First-principles data

GW (G0W0 from r²SCAN) gives BaSi6N8 (space group Imm2, No. 44) a calculated band gap of 5.23 eV. HSE06 gives CaMn2F6 (space group P42/mnm) a calculated band gap of 5.27 eV. HSE06 predicts that ZnSn2Se4 (space group C2) has a calculated band gap of 0.53 eV. HSE06 gives Sc2OSe2 (space group C2/m) a calculated band gap of 1.97 eV. r2SCAN gives Ti3PdZn4 (space group Pmmn, No. 59) a calculated band gap of 0.00 eV. r2SCAN gives ordered Ta0.4Nb0.6 (space group Fmmm, No. 69) a calculated band gap of 0.00 eV. r²SCAN+rVV10 gives C18H8Cl4O2 (space group C2/c, No. 15) a calculated band gap of 2.57 eV. HSE06 gives Fr2YbF6 (space group P-62m, No. 189) a calculated band gap of 0.48 eV. HSE06 predicts that K3Na2SnAs3 (space group Cmce) has a calculated band gap of 1.37 eV. r2SCAN gives La3PdAl3Ge2 (space group P-62m, No. 189) a calculated band gap of 0.00 eV. HSE06 predicts that Rb2ErTmSe4 (space group P2/m) (remark: 4f levels left out) has a calculated band gap of 2.74 eV. HSE06 predicts that C6H8O2 (space group C2/m, No. 12) has a calculated band gap of 6.88 eV.